DFT results

compound, symmetry, system, theory, remark, result
attack of H3PO4(aq) that breaks the Si–N bond of SiF3-N(SiH3)2 (a cluster representing silicon nitride), -, "microsolvated with 1 extra H2O, 1 mol·L⁻¹ etchant, associative (via adduct)", PBE0-D3(BJ)/SMD//B3LYP-D4, this method missed its lab check; the change with temperature is unreliable; ωB97M-V's Si-N barriers are far below those from measured etch rates, log10(k_Eyring/s⁻¹) per bond at 80 °C with 1 mol/L etchant 5.4; log10(k_Eyring/s⁻¹) per bond at 160 °C with 1 mol/L etchant 4.8
amorphous InZnO_x (In/Zn = 1/3), -, "Zn atom (neighbours O at 1.83, 1.86 and 1.97 Å; nearest metal Zn at 2.91 Å; 2.24 Å from the defect) at an O vacancy (charge +2; the missing O was bonded to 1 In and 3 Zn; nearest metals Zn at 2.2 Å, Zn at 2.4 Å, Zn at 2.4 Å, In at 2.6 Å and Zn at 3.1 Å)", r2SCAN, such values missed their lab check; a learned potential made the glass, nuclear quadrupole coupling constant C_Q of ⁶⁷Zn 51.7 MHz; EFG tensor asymmetry 0.63
an O vacancy near the interface of orthorhombic Hf0.5Zr0.5O2(100) on amorphous Al2O3, -, "0.8 Å into the orthorhombic Hf0.5Zr0.5O2 from interface 1, total charge 0, reaction: the O vacancy + H2 → 2 H on its cations", r²SCAN+rVV10 + transition-state theory with a kT/h prefactor, "one path at one site in one model; the bonds that change differ from those named; a carrier stays in the bands, so the reacting atoms have another charge; not checked against measurements", "log10 of the reverse-reaction rate per second with zero-point vibrational energy correction, 125 °C 7.7; log10 of the reverse-reaction rate per second with zero-point vibrational energy correction, 400 °C 10.0"
"ZnO(10-10) (wurtzite), fluorinated, 11.9 F per square nanometre", -, "surface Zn atom (bonded to 3 O and 2 F; 1.4 Å below the adsorbate-free surface's top heavy atom) beside intact adsorbed aniline, coverage = 0.75/nm2", r²SCAN ΔSCF on r²SCAN+rVV10 geometries, "its lab check passed, but had no case like this; the surface is metastable, as it has a lower form; its calibration, in a metal, may not carry over; a bond of the surface opens", "E_B(Zn 2p3/2) (adsorbate-free surface E_vac = 0, calibrated to one experimental line) 1028.06 eV"
α-quartz SiO2, P3221, "Zr on Si's site next to interstitial Cu, charge 0, spin 1/2, about C1 symmetry, nucleus: Cu with 3 O at 2.13 to 2.44 Å and 1 Zr at 2.61 Å, part of the defect and with the most spin", r²SCAN on HSE06 geometries, not checked against measurements; this charge is never the stable one, C_Q(⁶³Cu) 13.2 MHz
"GaSe-type InS in a parallel bilayer, interlayer slip from the AbbA BccB to the AbbA CaaC stacking", -, "bottom-up stacking notation, uppercase anions", rev-vdW-DF2, not checked against measurements; this method probably binds layers somewhat too strongly, energy per unit area required to separate the layers 15.90 meV/Å²; interlayer sliding barrier 19.79 meV per unit cell; sliding energy barrier per unit area 1.518 meV/Å²
Ti5Si3, #193, one Cl atom captured by the Si monovacancy, PBEsol on rescaled r²SCAN geometries, not checked against measurements, log10 of the vacancy concentration per host atom required to trap 50% of the Cl at 100 °C -13.7; log10 of the vacancy concentration per host atom required to trap 50% of the Cl at 400 °C -8.3; log10 of the vacancy concentration per host atom required to trap 50% of the Cl at 800 °C -5.7
hexagonal GaN, -, "nearest-neighbor Cd_Ga–V_Ga pair, μ_tot(q = -1) = 3 μB, μ_tot(q = -2) = 2 μB", HSE06, the spin is unsure; the pair isn't bound at some charges, (−/2−) level relative to the valence band maximum 1.72 eV; (−/2−) level's depth below the conduction band minimum 1.50 eV